## NH2-functionalized (101) face of α-cristobalite SiO2 (4.9 groups/nm²), band of the antisymmetric N-H stretch of NH2 bonded to Hf and Si (one mode per cell) at the reacting site after the step N-H* + HfCl4 → N-HfCl3* + HCl, simulation cell of 1.6 nm²
DFT (PBEsol) results
remark: not checked against measurements; one of several forms of this termination; the product may have lower forms
infrared intensity (per cell, field normal to the surface): 8.6 km/mol

## hydroxyl-terminated α-Al2O3(0001) (15.3 μ-OH/nm²), band of the antisymmetric Mo-F stretch of F bonded to Mo (4 modes per cell) at the reacting site before the step O-MoF5* + H2O → O-MoF4(OH)* + HF (earlier: MoF6 binds at O-H and loses F as HF), simulation cell of 1.4 nm²
rev-vdW-DF2 results
remark: not checked against measurements; less sure, as it couples to atoms that were held
infrared intensity (per cell, field normal to the surface): 31 km/mol